Calculated properties

At the PBE0-D3(BJ)//ωB97X-D3(BJ) level, the reactant complex of the gas-phase abstraction Ir(EtCp)(chd) + OH → Ir(cyclo[C(CHCH3)CHCHCHCH])(chd) + H2O (doublet; chd: 1,3-cyclohexadiene) (remark: not checked against measurements) shows a relative enthalpy ΔH at 298 K (isolated reactants taken as zero) of -62.1 kJ mol⁻¹.
At the PBE0-D3(BJ)//ωB97X-D3(BJ) level, the reactant complex of the gas-phase reaction Hf(CH3O)3Cp + Si(OH)(CH3)(OSiH3)2 → Hf(OSi(CH3)(OSiH3)2)(CH3O)3 + CpH (singlet; second reactant: a molecular model of a silanol beside a methyl; surface modeled: a low-k organosilicate) (remark: not checked against measurements) shows a relative enthalpy ΔH at 298 K (isolated reactants taken as zero) of -52.1 kJ mol⁻¹.
According to ωB97M-V//ωB97X-D3(BJ), the reactant complex of the gas-phase reaction HfCp2Cl2 + Si(O)(OSiH3)2 → Hf(OSiCl(OSiH3)2)Cp2Cl (singlet; second reactant: a molecular model of a silanone, which is an Si=O; surface modeled: silica) (remark: not checked against measurements) has a relative enthalpy ΔH at 298 K (isolated reactants taken as zero) of -80.8 kJ mol⁻¹.
At the r²SCAN-D4//ωB97X-D3(BJ) level, the association complex formed by MoO$_{2}$Br$_{2}$ and Al(CH$_{3}$)$_{2}$Cl in the gas phase before they exchange ligands to yield MoO$_{2}$BrCl and Al(CH$_{3}$)$_{2}$Br (S = 0) (remark: not checked against measurements) shows a relative enthalpy ΔH at 298 K (isolated reactants taken as zero) of -78.2 kJ mol⁻¹.
At the ωB97M-V//ωB97X-D3(BJ) level, the reactant complex of the gas-phase addition MoO2F2 + N2H4 → MoO(NH2NH)(OH)F2 (singlet) (remark: not checked against measurements) shows a relative enthalpy ΔH at 298 K (isolated reactants taken as zero) of -96.1 kJ mol⁻¹.
According to PW6B95-D3(BJ)//ωB97X-D3(BJ), the pre-reactive complex for the protonolysis reaction MoCl$_{5}$ + N$_{2}$H$_{4}$ → Mo(NH$_{2}$NH)Cl$_{4}$ + HCl in the gas phase (total electron spin 1/2) (remark: not checked against measurements) has a relative enthalpy ΔH at 298 K (isolated reactants taken as zero) of -116.6 kJ mol⁻¹.
According to r²SCAN-D4//ωB97X-D3(BJ), the pre-reactive complex for the silylation reaction IrCl3 + Si2H6 → Ir(SiH3)Cl2 + SiH3Cl in the gas phase (triplet) (remark: not checked against measurements; strong spin-orbit coupling is left out) has a relative enthalpy ΔH at 298 K (isolated reactants taken as zero) of -141.7 kJ mol⁻¹.
According to PW6B95-D3(BJ)//ωB97X-D3(BJ), the reactant complex of the gas-phase abstraction WH2Cp2 + Cl → WHCp2 + HCl (doublet) (remark: not checked against measurements; strong spin-orbit coupling is left out) has a relative enthalpy ΔH at 298 K (isolated reactants taken as zero) of -162.9 kJ mol⁻¹.
At the PBE0-D3(BJ)//ωB97X-D3(BJ) level, the pre-reactive complex for the protonolysis reaction TiI4 + N2H4 → Ti(NH2NH)I3 + HI in the gas phase (singlet) (remark: not checked against measurements) shows a relative enthalpy ΔH at 298 K (isolated reactants taken as zero) of -85.1 kJ mol⁻¹.
According to r²SCAN-D4//ωB97X-D3(BJ), the product complex of the gas-phase protolysis MoH2Cp2 + N2H4 → MoH(NH2NH)Cp2 + H2 (S = 0) (remark: not checked against measurements) has a relative enthalpy ΔH at 298 K (isolated reactants taken as zero) of 149.5 kJ mol⁻¹.
At the r²SCAN-D4//ωB97X-D3(BJ) level, the reactant complex of the gas-phase reaction Hf(N(CH3)2)3Cp + C6H5OH → Hf(OC6H5)(N(CH3)2)3 + CpH (singlet; second reactant: a molecular model of a phenolic hydroxyl; surface modeled: an oxidised carbon mask, or a resist) (remark: not checked against measurements) shows a relative enthalpy ΔH at 298 K (isolated reactants taken as zero) of -42.3 kJ mol⁻¹.
At the PW6B95-D3(BJ)//ωB97X-D3(BJ) level, the post-reaction complex of the ligand exchange SiBr4 + AlCl3 → SiBr3Cl + AlBrCl2 in the gas phase (singlet) (remark: not checked against measurements) shows a relative enthalpy ΔH at 298 K (isolated reactants taken as zero) of -40.3 kJ mol⁻¹.
According to PW6B95-D3(BJ)//ωB97X-D3(BJ), the product complex (PC) for the ligand exchange MoO$_{2}$I$_{2}$(g) + AlH(CH$_{3}$)$_{2}$(g) → MoH(O)$_{2}$I(g) + Al(CH$_{3}$)$_{2}$I(g) (S = 0) (remark: not checked against measurements) has a relative enthalpy ΔH at 298 K (isolated reactants taken as zero) of -166.4 kJ mol⁻¹.
According to PW6B95-D3(BJ)//ωB97X-D3(BJ), the initial complex formed between MoO$_{2}$F$_{2}$ and SiF$_{2}$ in the gas phase en route to the insertion product MoO$_{2}$(SiF$_{3}$)F (S = 0) (remark: not checked against measurements) has a relative enthalpy ΔH at 298 K (isolated reactants taken as zero) of -35.1 kJ mol⁻¹.
According to ωB97M-V//ωB97X-D3(BJ), the product complex of the gas-phase ligand exchange Al(N(CH3)2)3 + Al(CH3)3 → Al(N(CH3)2)2(CH3) + Al(N(CH3)2)(CH3)2 (S = 0) (remark: not checked against measurements) has a relative enthalpy ΔH at 298 K (isolated reactants taken as zero) of -244.6 kJ mol⁻¹.
At the r²SCAN-D4//ωB97X-D3(BJ) level, the reactant complex (RC) of NH$_{3}$ + Si(O)(OSiH$_{3}$)$_{2}$ → Si(OH)(NH$_{2}$)(OSiH$_{3}$)$_{2}$ (gas phase) (singlet; second reactant: a molecular model of a silanone, which is an Si=O; surface modeled: silica) (remark: not checked against measurements) shows a relative enthalpy ΔH at 298 K (isolated reactants taken as zero) of -138.1 kJ mol⁻¹.